{"formula": "Rh₃MgCa₂", "case": "(101̄0) thin film, ~10 Å thick, indexed on the ordered crystal's axes, outermost Ca replaced by Ba", "xc": "HSE06", "computed bandgap [eV]": 0.0}
{"formula": "CrMo", "case": "(110) thin film, thickness t ≈ 10 Å", "xc": "PBEsol", "density of states within about 0.2 eV of the Fermi energy [states/eV per atom]": 0.971}
{"formula": "ZnCu₃Ca₂", "sg": "Fmmm", "case": "La substituting for Ca (La_Ca) (next to 10 Cu and 2 Zn), 1/12 substitution", "xc": "r2SCAN", "unit-cell parameter a [Å]": 7.884, "length of lattice vector b [Å]": 8.412, "unit-cell edge length c [Å]": 14.58, "mean distance between the dopant and its 12 nearest neighbours [Å]": 3.141, "lattice volume change on a per-atom basis [%]": 0.834}
{"formula": "SC16 gallium monoarsenide", "case": "Sc substituting for Ga (Sc_Ga), 1/16 substitution", "xc": "LDA", "remark": "doubtful: it includes the strain energy of another functional's geometry", "energy of substitution [eV]": -1.0}
{"formula": "ordered In₀.₅Al₀.₅N", "sg": "R3m", "measured": "In0.5Al0.5N (alloy, wurtzite, P63mc): optical gap = 2.56 eV (film, sputtered on sapphire, degenerate n-type 10^20-10^21 cm-3, Burstein-Moss shifted)", "xc": "HSE06", "computed largest energy gap near the Fermi level [eV]": 1.628, "computed ε(lowest unoccupied) − ε(highest occupied) [eV]": 1.628}
{"formula": "ordered HfS₁.₅Se₀.₅", "sg": "P2₁/m", "xc": "HISS", "computed direct gap Eg,dir [eV]": 1.976, "harmonic average of the effective mass of holes over crystal directions [m_e]": 0.340}
{"formula": "InPt₂Sr₂ (1 0 0)", "sg": "C2/c", "case": "thickness t = 9.9 Å", "xc": "HSE06", "computed bandgap [eV]": 0.0}
{"formula": "chromium diarsenide", "sg": "C2/m", "xc": "LDA", "density of states within about 0.2 eV of the Fermi energy [states/eV per atom]": 0.478}
{"formula": "Sc2ZnAl", "sg": "P4/mmm", "case": "(110) surface, 7.0 Å film", "xc": "mBEEF", "remark": "doubtful: it includes the strain energy of another functional's geometry", "surface energy [J/m2]": 1.4}
{"formula": "ordered In₀.₂₅Al₀.₇₅Te", "sg": "P6₃mc", "case": "As substituting for Te (As_Te) (site 1 of 4), 1/24 substitution", "xc": "rVV10", "remark": "doubtful: the moment doesn't fit the electron count, so bands are partly filled on this k-mesh", "computed largest energy gap near the Fermi level [eV]": 0.326, "computed ε(lowest unoccupied) − ε(highest occupied) [eV]": 0.000}
{"formula": "ordered Mg₀.₂Hg₀.₄Zn₀.₄Te", "sg": "Imm2", "xc": "PBEsol", "lowest q = 0 optical phonon frequency ν_opt (minus sign if imaginary) [cm⁻¹]": 18.16}
{"formula": "AlCuPtMn", "sg": "F4̄3m", "xc": "mBEEF", "remark": "doubtful: it includes the strain energy of another functional's geometry", "enthalpy of formation [eV/atom]": -0.7}
{"formula": "CaSr₂O₃ (101̄0)", "sg": "P3̄m1", "case": "thickness t = 12.3 Å", "xc": "r2SCAN", "valence band maximum below the vacuum level [eV]": 3.1}
{"formula": "Ca2Cu3AlGe4", "sg": "P-4m2", "case": "neutral N interstitial, 30-atom cell", "xc": "HSE06", "density of states within about 0.4 eV of the Fermi energy [states/eV per atom]": 0.216}
{"formula": "IrNb₃Ru₆Cu₆", "sg": "P3m1", "xc": "PET-OMat-S (machine-learned potential)", "GH [GPa]": 75.18, "E_Hill [GPa]": 199.8, "Γ-point frequency of the computational cell's topmost phonon branch [cm⁻¹]": 251.5, "energy of mixing ΔE_mix (reference states: Cu₃Ru₃Ir₂ and Cu₃Ru₃Nb₂, both in space group P3̄m1) [meV atom⁻¹]": 19.54, "Voigt-Reuss-Hill Poisson ratio ν_VRH": 0.329, "speed of sound (longitudinal, polycrystalline) [km/s]": 5.251}
{"formula": "epsilon-indium(II) selenide", "case": "Sr substituting for In (Sr_In) (site 2 of 2), 1/16 substitution", "xc": "MACE-MPA-0+D3(BJ) (machine-learned potential)", "energy of substitution [eV]": -0.4}